Computed values

compound  space group  system  theory  remark  surface energy [J/m2]
rhombohedral CuRbCs4Sb2 (11-20)  R-3m, No. 166  d_slab = 12.7 Å  PBEsol  -  0.20
YFeSi  P4/nmm  (100) surface, 6.0 Å film  AM05  doubtful: it includes the strain energy of another functional's geometry  1.97
SrCaNI  R-3m  (11-20) surface, 3.9 Å film  HSE06  -  0.32
tetragonal NbTi2Sb (110)  P4/mmm, No. 123  d_slab = 12.2 Å  MACE-MPA-0 (machine-learned potential)  -  1.31
tetragonal Pd4Pt5Rh (110)  P4/mmm, No. 123  d_slab = 3.9 Å  vdW-DF-C09  doubtful: it includes the strain energy of another functional's geometry  2.55
tetragonal Sn2Ir2Ba (100)  P4/nmm, No. 129  d_slab = 6.8 Å  PET-MAD-S 1.6 (machine-learned potential)  -  0.96
orthorhombic FeB (001)  Pnma, No. 62  d_slab = 5.9 Å  PBEsol  -  3.28
tetragonal Ni4La2P3 (100)  I-4m2, No. 119  d_slab = 7.9 Å  MACE-MPA-0 (machine-learned potential)  -  1.32
Pt5In  Cmmm  (010) surface, 17.9 Å film  HSE06  doubtful: it includes the strain energy of another functional's geometry  1.93
AgAl  P21/m  (001) surface, 19.9 Å film  PBEsol  -  1.13
CoPd3Ni4  I4/mmm  (100) surface, 9.2 Å film  SevenNet-l3i5 (machine-learned potential)  -  1.68
cubic Zn2Ni6C (111)  Fm-3m, No. 225  d_slab = 16.6 Å  vdW-DF2  doubtful: it includes the strain energy of another functional's geometry  1.35
Cu2Sn3  R-3c  (0001) surface, 5.2 Å film  PBEsol  -  0.90
tetragonal Pt2HfScSr (100)  I-4m2, No. 119  d_slab = 6.8 Å  mBEEF  doubtful: it includes the strain energy of another functional's geometry  1.30
antipolar orthorhombic HfO2 (010)  -  d_slab = 15.0 Å  r2SCAN+SOC  doubtful: it includes the strain energy of another functional's geometry  2.06
hexagonal UB2 (11-20)  P6/mmm, No. 191  d_slab = 10.7 Å  PET-OMat-S (machine-learned potential)  -  2.56
AuCu3-type In3Yb (111)  -  d_slab = 5.3 Å  WC  doubtful: it includes the strain energy of another functional's geometry  0.74
hexagonal Hg (10-11)  P63/mmc, No. 194  d_slab = 10.0 Å  HSE06  doubtful: it includes the strain energy of another functional's geometry  0.09
Li2AgAsS4  I-42m  (100) surface, 13.9 Å film  GAM  doubtful: it includes the strain energy of another functional's geometry  0.45
U2N3  P-3m1  (0001) surface, 5.7 Å film  HSE06  doubtful: it includes the strain energy of another functional's geometry  0.80
rhombohedral BiCaBaBr (10-11)  R-3m, No. 166  d_slab = 4.5 Å  PBEsol  -  0.39
SrNi2P2  I4/mmm  (100) surface, 15.6 Å film  HSE06  doubtful: it includes the strain energy of another functional's geometry  1.01
tetragonal PtCoFe (110)  I4mm, No. 107  d_slab = 9.5 Å  PBEsol  -  2.52
cubic CoRuZrHf (110)  F-43m, No. 216  d_slab = 4.5 Å  r²SCAN  -  2.06
rhombohedral SnGeSeTe (010)  R3m, No. 160  d_slab = 8.3 Å  HISS  doubtful: it includes the strain energy of another functional's geometry  0.15
hexagonal Al5Ga (11-20)  P-6m2, No. 187  d_slab = 8.5 Å  r²SCAN  -  0.89
trigonal CdSb2 (0001)  P-3m1, No. 164  d_slab = 5.5 Å  r²SCAN  -  0.84
YCuOSe  P4/nmm  (100) surface, 3.8 Å film  PBEsol  -  0.74
hexagonal Ga2CuTi6 (10-10)  P-62m, No. 189  d_slab = 18.8 Å  vdW-DF3-opt2  doubtful: it includes the strain energy of another functional's geometry  2.25
Mn2As2O7  C2/m  (110) surface, 10.4 Å film  PBEsol  not the ground state  0.42
ZrIrP  Pnma  (100) surface, 6.5 Å film  r2SCAN+SOC  doubtful: it includes the strain energy of another functional's geometry  2.38
tetragonal RuGdSi (100)  P4/nmm, No. 129  d_slab = 4.2 Å  r²SCAN  doubtful: it includes the strain energy of another functional's geometry  1.68